Calculated properties

formula, space group, functional, result
NaLuF4 (sodium lutetium fluoride), I4_1/amd, r²SCAN, bulk modulus 83 GPa
yttrium boride (YB), Cmcm, derived from the RPA on formation and cohesion (on PBEsol's orbitals), heat of formation per weight by the RPA 0.849 kJ/g
Mg5SiAs2, I-4m2, r²SCAN+rVV10, density 2.73 g/cm³; energy above competing phases 43 meV/atom; cohesive energy 3.02 eV/atom
gadolinium bismuth gold oxide (GdBi2AuO6), P2/m, r²SCAN, net moment 0.0 μB per atom